First-principles data

At the r²SCAN level, Ga2AlN3 in Imm2 shows an equilibrium morphology flatness of 1.07.
According to r2SCAN+rVV10, wurtzite-stannite Cu₂CdSiSe₄ has an equilibrium morphology flatness of 1.45, a fraction of the Wulff shape covered by the predominant {hkl} family of 42 %, an average surface energy γ_avg of the Wulff particle of 0.447 J m-2 and a formation energy of a 5 nm nanoparticle of -0.372 eV/atom.
According to r2SCAN+rVV10, orthorhombic Mg₃WN₄ in Pmn2₁ has an equilibrium morphology flatness of 1.161 and an average surface energy γ_avg of the Wulff particle of 1.62 J m-2.
At the r2SCAN+rVV10 level, trigonal ordered CdTe₀.₂Se₀.₈ in P3m1 shows an equilibrium morphology flatness of 1.